Calculations on amorphous Hf$_{18.8}$Ba$_{10.3}$Ti$_{7.7}$O$_{63.2}$ with r2SCAN+rVV10 (remark: a learned potential made the glass) yield an average Born dynamical charge of barium of 2.82 e, an average Born dynamical charge of hafnium of 4.73 e, an average Born dynamical charge of oxygen of -2.39 e and an average Born dynamical charge of titanium of 4.20 e.

With r2SCAN+rVV10, we obtain for amorphous germanium-antimony-selenium (35 at.% Ge, 20 at.% Sb and 45 at.% Se) (remark: a learned potential made the glass) a gravimetric density of 5.053 g/cm3, a Young's modulus of 30.246 GPa, a ⟨CN⟩ of 2.967, an average bond length of 2.545 Å and an energy of formation of -0.098 eV per atom.

Calculations on amorphous Si55Al40Ti5 oxide with r2SCAN with HSE06's shift (remark: a learned potential made the glass) yield an index of refraction (n) for 633 nm light of 1.553.

With r2SCAN with HSE06's shift, we obtain for amorphous antimony-tellurium-selenium (40 at.% Sb, 29 at.% Te and 31 at.% Se) (remark: a learned potential made the glass; this method failed a lab check: Tauc gap, between like materials) a computed Tauc optical gap of 0.907 eV.